{"compound": "Ru (0001), bare", "system": "HCOOH adsorbed, 1.01 nm² cell", "method": "transition-state theory on rev-vdW-DF2//r²SCAN+rVV10", "remark": "this method missed its lab check on desorption", "Arrhenius activation energy of molecular desorption at 250 °C [eV]": 0.76, "log10 of the first-order rate constant for molecular desorption in s⁻¹ at 150 °C": 7.6, "log10 of the first-order rate constant for molecular desorption in s⁻¹ at 250 °C": 9.3, "log10 of the first-order rate constant for molecular desorption in s⁻¹ at 350 °C": 10.5, "log10 of the first-order rate constant for molecular desorption in s⁻¹ at 450 °C": 11.3}
{"compound": "β-Si3N4(0001) with 6.0 OH and 6.0 NH per nm²", "system": "HfCl4 adsorbed on a full inhibitor layer of bis(dimethylamino)dimethylsilane (bound by SiMe2(NMe2)2 + H* → SiC4H12N* + C2H7N; 2.0 per nm²), 1.50 nm² cell", "method": "transition-state theory on HSE06-D3(BJ)//r²SCAN+rVV10", "remark": "not checked against measurements; the slab has a lower form; with estimated vibrations", "Arrhenius activation energy of molecular desorption at 250 °C [eV]": 0.87, "log10 of the first-order rate constant for molecular desorption in s⁻¹ at 150 °C": 7.8, "log10 of the first-order rate constant for molecular desorption in s⁻¹ at 250 °C": 9.8, "log10 of the first-order rate constant for molecular desorption in s⁻¹ at 350 °C": 11.1}